DFT results

rhombohedral Na<sub>2</sub>AgSbCl<sub>6</sub> (R3, rhombohedral), neutral Sb monovacancy (V<sub>Sb</sub>), 40 atoms per supercell, pure elements as reference by HSE (remark: doubtful: it includes the strain energy of another functional's geometry) => defect formation energy 4.74 eV
orthorhombic MoSSe (Pmma, orthorhombic), neutral Se monovacancy (V<sub>Se</sub>), 24 atoms per supercell, pure elements as reference by rev-vdW-DF2 => defect formation energy 2.95 eV
tetragonal Ba<sub>2</sub>Pt<sub>4</sub>Ga<sub>3</sub>Sn (P-4m2, tetragonal), neutral Sn on the Pt site (Sn<sub>Pt</sub>) (site 2 of 3), 30 atoms per supercell, pure elements as reference by GGA-PBEsol => defect formation energy 0.90 eV
monoclinic Sc<sub>4</sub>BiSe<sub>2</sub> (P2<sub>1</sub>/m, monoclinic), neutral Sc monovacancy (V<sub>Sc</sub>) (8-fold site), 28 atoms per supercell, pure elements as reference by r²SCAN => defect formation energy 1.39 eV
tetragonal ScPd<sub>5</sub>In<sub>2</sub> (I4/mmm, tetragonal), neutral N interstitial (N<sub>i</sub>), 32 atoms per supercell, pure elements as reference by GGA-PBEsol => defect formation energy 0.88 eV
orthorhombic ScNiAlO<sub>4</sub> (Imma, orthorhombic), neutral O monovacancy (V<sub>O</sub>) (4-fold site), 28 atoms per supercell, pure elements as reference by GGA-PBEsol (remark: not the ground state) => defect formation energy 5.73 eV
NpAsSe (P4/nmm), neutral As vacancy, 24-atom cell, from the pure elements by r²SCAN (remark: doubtful: it includes the strain energy of another functional's geometry) => defect formation energy 0.89 eV
tetragonal CaY<sub>3</sub>Ag<sub>4</sub> (P4/mmm, tetragonal), neutral Ag on the Y site (Ag<sub>Y</sub>) (site 2 of 3), 32 atoms per supercell, pure elements as reference by TM (remark: doubtful: it includes the strain energy of another functional's geometry) => defect formation energy 1.07 eV
tetragonal SrCu<sub>3</sub>O<sub>4</sub> (P4/mmm, tetragonal), neutral Sr monovacancy (V<sub>Sr</sub>), 32 atoms per supercell, pure elements as reference by MACE-MPA-0 (machine-learned potential) => defect formation energy 5.52 eV
willemite-II trisilicon tetranitride (I-43d, cubic), neutral H interstitial (H<sub>i</sub>), 28-atom supercell, N-rich conditions by LDA => defect formation energy 2.56 eV
tetragonal TaNb<sub>14</sub>Rh (P4/mmm, tetragonal), neutral Nb monovacancy (V<sub>Nb</sub>) (site 5 of 5), 32 atoms per supercell, pure elements as reference by HSE (remark: doubtful: it includes the strain energy of another functional's geometry) => defect formation energy 3.24 eV
rhombohedral Ba<sub>2</sub>CdTeO<sub>6</sub> (R-3, rhombohedral), neutral O monovacancy (V<sub>O</sub>), 30 atoms per supercell, pure elements as reference by GGA-PBEsol => defect formation energy 2.89 eV
Al₅CuPtSr (Imm2), neutral aluminum-on-platinum antisite, 32-atom cell, chemical potentials of the pure elements by PET-OMat-S (machine-learned potential) => defect formation energy 2.89 eV
K₂RbI₃ (P-3m1), neutral iodine vacancy (next to 3 K and 3 Rb), 24-atom cell, chemical potentials of the pure elements by LDA => defect formation energy 4.00 eV
monoclinic Li<sub>2</sub>CrCl<sub>4</sub> (C2/c, monoclinic), neutral Li monovacancy (V<sub>Li</sub>) (6-fold site), 28 atoms per supercell, pure elements as reference by GGA-PBEsol (remark: not the ground state) => defect formation energy 2.20 eV
LaInF6 (Fm-3m), neutral H interstitial, 32-atom cell, from the pure elements by MS1 (remark: doubtful: it includes the strain energy of another functional's geometry) => defect formation energy 2.29 eV